First-principles data

The band of the C-C stretch of CH bonded to two C and Ru (mixed with the bend of CH bonded to two C and Ru; the higher in wavenumber of 2 such; 2 modes per cell) at the reacting site before the step O-Ru(C5H5)* + HCOOH → O-Ru(O2CH)* + CpH (earlier: RuCp2 binds at O-H and loses Cp as CpH) on α-cristobalite SiO2(101) with 4.9 single silanols per nm² (1.6 nm² cell) was studied in PBEsol (remark: such values missed their lab check in r2SCAN+rVV10), where its intensity-weighted average harmonic wavenumber equals 1352 1/cm.

A pair made of substitutional B and substitutional Ga in silicon (total spin moment of 0 μB in the 0 charge state and 1 μB in the -1 charge state) was studied in DD-r2SCAN + one-dimensional multiphonon theory with HSE06 coupling (remark: the spin is unsure; from an extrapolated curve; near or past the s-wave limit, so it only shows fast capture; such values missed their lab check badly, and real capture can be far faster), where its σ_p(T = 300 K) for direct multiphonon capture of a hole at a defect of charge -1 equals 1.4e-12 cm².